MACE-MPA-0 (machine-learned potential) run on ferroelectric LiTaO3 [R3c] finished: highest Γ-point phonon frequency of the simulation cell = 894.2 cm⁻¹
HSE06@PBE run on PbO [Pmn21], sheet, 4 layers finished: calculated VBM–CBM gap = 2.70 eV; vs experiment: bulk PbO (phase not stated): band gap = 1.9 eV (298 K)
DFT-PBE run on CoIr₂Si₆ (cobalt iridium silicide) [P3̄m1] finished: unit-cell parameter a = 3.955 angstrom, c lattice constant = 9.777 angstrom
r²SCAN+rVV10 run on BiSSbTe₂ [R3m], 2D sheet, 1-layer-thick film finished: energy of cleavage = 0.30 J m⁻²